First-principles data

Task: estimate the HSE06//r²SCAN+rVV10 result for the removal of one surface atom as GaF3(g) on initially clean a-InGaZnO4 after O → 2 F exchange at 1.7 O sites per nm² (1.16 nm² cell) (remark: not checked against measurements; an upper bound; one patch of a glass that a learned potential made).
Answer: removal energy at the easiest site found, with any ligands taken from the surface 4.25 eV

Task: estimate the RPBE//r²SCAN+rVV10 result for the removal of one surface atom as H2O(g) on initially clean w-ZnO(10-10) with 11.9 × 10¹⁴ adsorbed H atoms/cm² (1.34 nm² cell) (remark: not checked against measurements; an upper bound).
Answer: removal energy at the easiest site found, with any ligands taken from the surface 0.75 eV

Q: What does r²SCAN+rVV10 give for the removal of one surface atom as Ni(g) on nickel (111) surface, bare before adsorption, with 4.8 × 10¹⁴ S atoms/cm² adsorbed (0.62 nm² cell) (remark: not checked against measurements; an upper bound; its electronic state is in doubt)?
A: The removal energy at the easiest site found, with any ligands taken from the surface is 6.04 eV.

Task: estimate the r²SCAN+rVV10 result for the removal of one surface atom as CuI(g) on initially bare Cu(111), after adsorbing 4.6 I per nm² (0.66 nm² cell) (remark: not checked against measurements; an upper bound).
Answer: removal energy at the easiest site found, with any ligands taken from the surface 4.93 eV

Q: What does RPBE//r²SCAN+rVV10 give for the removal of one surface atom as Ag(g) on initially bare Ag(111), after adsorbing 3.5 I per nm² (0.86 nm² cell) (remark: not checked against measurements; an upper bound)?
A: The removal energy at the easiest site found, with any ligands taken from the surface is 2.27 eV.

Q: What does r²SCAN+rVV10 give for the removal of one surface atom as SiBr4(g) on silicon (100) surface, initially bare with p(2×2) buckled dimers, after adsorption of 6.8 × 10¹⁴ HBr molecules/cm² (1.18 nm² cell) (remark: not checked against measurements; a rebuilt layer, which a real surface needn't reach; an upper bound)?
A: The removal energy at the easiest site found, with any ligands taken from the surface is 2.93 eV.

Q: What does r²SCAN+rVV10 give for the removal of one surface atom as TiBr4(g) on TiN (100) surface, bare before adsorption, with 16.8 × 10¹⁴ Br atoms/cm² adsorbed (0.71 nm² cell) (remark: not checked against measurements; a rebuilt layer, which a real surface needn't reach; an upper bound; the slab may be too thin)?
A: The removal energy at the easiest site found, with any ligands taken from the surface is 1.83 eV.

Task: estimate the HSE06//r²SCAN+rVV10 result for the removal of one surface atom as InF3(g) on fluorinated cubic bixbyite In2O3(111) (initial bridging F density 3.4 nm⁻²) at an adsorbed HF coverage of 1.1 nm⁻² (1.78 nm² cell) (remark: not checked against measurements; a rebuilt layer, which a real surface needn't reach; an upper bound).
Answer: removal energy at the easiest site found, with any ligands taken from the surface 4.70 eV

Q: What does r²SCAN+rVV10 give for the removal of one surface atom as H2O(g) on HF-adsorbed fluorinated β-Ga2O3(010) (2.9 HF nm⁻², rearranged termination with terminal and bridging F) (1.37 nm² cell) (remark: not checked against measurements; a rebuilt layer, which a real surface needn't reach; an upper bound)?
A: The removal energy at the easiest site found, with any ligands taken from the surface is 1.65 eV.

Q: What does rev-vdW-DF2//r²SCAN+rVV10 give for the removal of one surface atom as InBr(g) on InP(110) (initially clean) + 2.0 HBr(ads) per nm² (1.47 nm² cell) (remark: not checked against measurements; an upper bound)?
A: The removal energy at the easiest site found, with any ligands taken from the surface is 2.35 eV.

Q: What does RPBE//r²SCAN+rVV10 give for the removal of one surface atom as AlF3(g) on initially bare α-Al2O3(0001), after adsorbing 10.2 HF per nm² (1.37 nm² cell) (remark: not checked against measurements; a rebuilt layer, which a real surface needn't reach; an upper bound)?
A: The removal energy at the easiest site found, with any ligands taken from the surface is 1.91 eV.

Q: What does RPBE//r²SCAN+rVV10 give for the removal of one surface atom as SiCl(g) on dimerized Si0.5Ge0.5(100) (2×1) with one Cl at each end of every dimer, after O adsorption at an areal density of 1.6 atoms per nm² (1.23 nm² cell) (remark: not checked against measurements; a rebuilt layer, which a real surface needn't reach; an upper bound; one random arrangement of the alloy)?
A: The removal energy at the easiest site found, with any ligands taken from the surface is 5.70 eV.

Q: What does rev-vdW-DF2//r²SCAN+rVV10 give for the removal of one surface atom as Al(g) on aluminum (100) surface, bare before adsorption, with 6.3 × 10¹⁴ O atoms/cm² adsorbed (1.27 nm² cell) (remark: not checked against measurements; a rebuilt layer, which a real surface needn't reach; an upper bound)?
A: The removal energy at the easiest site found, with any ligands taken from the surface is 3.82 eV.

Q: What does r²SCAN+rVV10 give for the removal of one surface atom as GeCl4(g) on bare buckled-dimer Ge(100), p(2×2) cell, following chlorine adsorption to 4.7 × 10¹⁴ cm⁻² (1.28 nm² cell) (remark: not checked against measurements; an upper bound)?
A: The removal energy at the easiest site found, with any ligands taken from the surface is 4.88 eV.

Q: What does HSE06//r²SCAN+rVV10 give for the removal of one surface atom as NH3(g) on rearranged form of amorphous Si3N4 with NH2 and NH, after adsorbing 5.2 HCl per nm² (1.16 nm² cell) (remark: not checked against measurements; a rebuilt layer, which a real surface needn't reach; an upper bound; one patch of a glass that a learned potential made)?
A: The removal energy at the easiest site found, with any ligands taken from the surface is 1.20 eV.

Q: What does r²SCAN+rVV10 give for the removal of one surface atom as CF4(g) on 4H-SiC(0001), with one H on each top Si atom, after replacing 9.2 H per nm² by F (0.98 nm² cell) (remark: not checked against measurements; a rebuilt layer, which a real surface needn't reach; an upper bound; on the hexagonally stacked one of this polytype's two terraces)?
A: The removal energy at the easiest site found, with any ligands taken from the surface is 15.41 eV.